First-principles data

| crystal | case | theory | remark | isotropic hyperfine parameter a for ²⁷Al [MHz] | ²⁷Al anisotropic hyperfine constant b (A∥ = a + 2b) [MHz] |
|---|---|---|---|---|---|
| AlN | Al-site Zr (Zr_{Al}), charge 0, spin 1/2, about Cs symmetry, nucleus: Al with 4 N at 1.87 to 1.91 Å, 3.3 Å from the atom with the most spin | DD-PBE0 on HSE06 geometries | the isotropic part lacks core polarization | 18.8 | 1.55 |